Calculated properties

When a (10-10) film of La6GaSn2 (about 7 Å thick (on the ordered crystal's own axes)) is calculated with PBEsol+SOC, the work function is 2.89 eV. We ran SOGGA11 on a neutral Ga vacancy (site 6 of 7) in Ga7P6Sb (R3m) (42-atom cell) (remark: doubtful) and found that its net magnetic moment of the simulation cell (spin only) is 0.460 μB and its maximum spin magnetic moment on a single atom is 0.043 μB.